Calculated properties

hexagonal Mo2WZrS8 (space group P-6m2), substitutional Re impurity at the Mo site, 1 in 6
functional: DFT-HSE06
electronic density of states near the Fermi level (within about 0.4 eV): 0.182 states/eV per atom

monoclinic ordered Ga0.5Al1.5NAs (space group Pm), neutral Ga vacancy, 32-atom cell
functional: r2SCAN+SOC
electronic density of states near the Fermi level (within about 0.4 eV): 0.213 states/eV per atom

rhombohedral Mo3Se3I (space group R-3), neutral Mo vacancy, 28-atom cell
functional: BEEF-vdW
electronic density of states near the Fermi level (within about 0.4 eV): 0.457 states/eV per atom

La2AgCu (space group Pmn21)
functional: DFT-HSE06
electronic density of states near the Fermi level (within about 0.4 eV): 0.697 states/eV per atom

orthorhombic SnPdCu2 (space group Pmn21), neutral Pd on the Sn site, 32-atom cell
functional: DFT-r2SCAN
electronic density of states near the Fermi level (within about 0.4 eV): 0.356 states/eV per atom

trigonal Pt2YSrP2 (space group P-3m1), neutral Pt on the Y site, 24-atom cell
functional: MGGAC
electronic density of states near the Fermi level (within about 0.4 eV): 0.315 states/eV per atom

monoclinic VMo3S6Se2 (space group Cm)
functional: DFT (LDA)
electronic density of states near the Fermi level (within about 0.4 eV): 0.353 states/eV per atom

trigonal Cr8WTa3 (space group P3m1), substitutional Mn impurity at the Cr site (site 2 of 4), 1 in 24
functional: DFT-HSE06
electronic density of states near the Fermi level (within about 0.4 eV): 0.631 states/eV per atom

orthorhombic Ir2SrB2 (space group Fddd)
functional: r2SCAN+SOC
electronic density of states near the Fermi level (within about 0.4 eV): 0.178 states/eV per atom

orthorhombic Sn4Si2Ge5N (space group Amm2), far pair
functional: DFT-HSE06
electronic density of states near the Fermi level (within about 0.4 eV): 0.090 states/eV per atom

tetragonal AlCuNb (space group I4mm), neutral H at an interstitial site, 27-atom cell
functional: DFT-PBEsol
electronic density of states near the Fermi level (within about 0.4 eV): 0.392 states/eV per atom

orthorhombic Au2Ta (space group Cmmm)
functional: r2SCAN+SOC
electronic density of states near the Fermi level (within about 0.4 eV): 0.338 states/eV per atom

monoclinic PbTi4SiN2 (space group P2/m)
functional: DFT (LDA)
remark: doubtful: the cells may differ in a second way, such as a distortion that only some of them made, so their differences needn't come from the stated change
electronic density of states near the Fermi level (within about 0.4 eV): 0.584 states/eV per atom

C49 HfSi2 (space group Cmcm), Ga substituting for Si (next to 6 Hf and 2 Si), 12.5% Ga
functional: DFT-HSE06
electronic density of states near the Fermi level (within about 0.4 eV): 0.140 states/eV per atom

Mn4CoPd2Ni (space group I4/mmm)
functional: DFT-HSE06
electronic density of states near the Fermi level (within about 0.4 eV): 0.236 states/eV per atom
DOS spin polarization near E_F: -9.19 %
maximum local spin moment: 4.046 Bohr magnetons

monoclinic Cu5NiCo6 (space group Pm)
functional: GAM
electronic density of states near the Fermi level (within about 0.4 eV): 1.040 states/eV per atom
DOS spin polarization near E_F: -72.50 %
maximum local spin moment: 1.849 Bohr magnetons

BaAu2AgGa (space group I-4m2), neutral Ga vacancy, 25-atom cell
functional: DFT-r2SCAN
electronic density of states near the Fermi level (within about 0.4 eV): 0.408 states/eV per atom

VRh (space group Cmmm)
functional: DFT-r2SCAN
electronic density of states near the Fermi level (within about 0.4 eV): 0.772 states/eV per atom

rhombohedral NiRu3Sc2 (space group R-3m), substitutional Mn impurity at the Sc site, 1 in 8
functional: DFT-PBEsol
electronic density of states near the Fermi level (within about 0.4 eV): 0.860 states/eV per atom
DOS spin polarization near E_F: 1.89 %
total magnetic moment per cell: 4.427 Bohr magnetons
maximum local spin moment: 3.843 Bohr magnetons

trigonal ordered W1.5Mo1.5CrN4 (space group P3m1), substitutional Sb impurity at the Mo site (site 3 of 3), 11.1% Sb
functional: DFT-HSE06
remark: doubtful: the cells may be in different spin or electronic states, so their differences needn't come from the stated change
electronic density of states near the Fermi level (within about 0.4 eV): 0.223 states/eV per atom
DOS spin polarization near E_F: -10.00 %
total magnetic moment per cell: 15.99 Bohr magnetons
maximum local spin moment: 2.720 Bohr magnetons

tetragonal BiTi2Sc2Sb (space group I4mm), neutral Sc on the Bi site, 30-atom cell
functional: MS-B86bl
electronic density of states near the Fermi level (within about 0.4 eV): 1.098 states/eV per atom

rhombohedral ordered ScTe0.5Se0.5 (space group R3m), substitutional I impurity at the Te site, 14.3% I
functional: r2SCAN+SOC
electronic density of states near the Fermi level (within about 0.4 eV): 0.571 states/eV per atom

tetragonal Si4C (space group I41/amd), substitutional As impurity at the Si site (next to 2 C), 1 in 40
functional: r2SCAN+SOC
electronic density of states near the Fermi level (within about 0.4 eV): 0.127 states/eV per atom

hexagonal tantalum disilicide, substitutional Na impurity at the Si site, 5.56% Na
functional: DFT-PBEsol
electronic density of states near the Fermi level (within about 0.4 eV): 0.300 states/eV per atom

tetragonal Cu3Pd4Mn (space group P4/mmm), substitutional Ag impurity at the Cu site (site 2 of 3), 1 in 12
functional: r2SCAN+rVV10
remark: not the ground state
electronic density of states near the Fermi level (within about 0.4 eV): 0.358 states/eV per atom
DOS spin polarization near E_F: -0.31 %
total magnetic moment per cell: 18.94 Bohr magnetons
maximum local spin moment: 4.234 Bohr magnetons

rhombohedral Zn8AuMg3 (space group R3m), substitutional Ga impurity at the Zn site (site 2 of 4), 12.5% Ga
functional: WC
electronic density of states near the Fermi level (within about 0.4 eV): 0.255 states/eV per atom

orthorhombic Y8O3N (space group C222)
functional: DFT (LDA)
electronic density of states near the Fermi level (within about 0.4 eV): 0.733 states/eV per atom

orthorhombic Pd13Pt3 (space group Amm2), substitutional Zn impurity at the Pd site (site 2 of 7), 1 in 26
functional: DFT-HSE06
electronic density of states near the Fermi level (within about 0.4 eV): 1.046 states/eV per atom

rhombohedral ZrHf2Al4C6 (space group R-3m), neutral Zr on the Hf site, 52-atom cell
functional: DFT-HSE06
remark: doubtful
electronic density of states near the Fermi level (within about 0.4 eV): 0.095 states/eV per atom

tetragonal AlAu (space group P4/nmm), neutral Au vacancy, 32-atom cell
functional: r2SCAN+SOC
electronic density of states near the Fermi level (within about 0.4 eV): 0.250 states/eV per atom

B2 NiAl (space group Pm-3m)
functional: optB86b-vdW
electronic density of states near the Fermi level (within about 0.4 eV): 0.420 states/eV per atom

trigonal niobium(II) sulfide (NbS) (space group P3m1), substitutional Zn impurity at the Nb site, 1 in 18
functional: DFT-PBEsol
electronic density of states near the Fermi level (within about 0.4 eV): 0.580 states/eV per atom